Calculated properties

Ag₃RuI₂Cl₆ in C2/m by r²SCAN+rVV10 => energy of formation -0.60 eV/atom
YNi₆Zn₆ in Immm by r2SCAN => energy of formation -0.29 eV/atom
Ho₂CrO₆ in C2/c by r2SCAN => energy of formation -3.04 eV/atom
KScCrCl₆ in C2/c by r²SCAN+U+rVV10 => energy of formation -2.03 eV/atom
Mg₃RhGa in Cmcm by r2SCAN => energy of formation -0.43 eV/atom
ZrTi6Bi6 in P6/mmm by r2SCAN => energy of formation -0.30 eV/atom
Ba2Pt2Ga3Sn in Cm by r2SCAN => energy of formation -0.79 eV/atom
Ti₂RuPd in P4/mmm by r2SCAN => energy of formation -0.60 eV/atom
Mg₂TiRh₄Sn in P4/mmm by r2SCAN => energy of formation -0.75 eV/atom
IrB in P6₃/mmc by r2SCAN => energy of formation -0.22 eV/atom
NbV2Ru in Fm-3m by r2SCAN => energy of formation -0.25 eV/atom
ScPdZnGa in F-43m by r2SCAN => energy of formation -0.64 eV/atom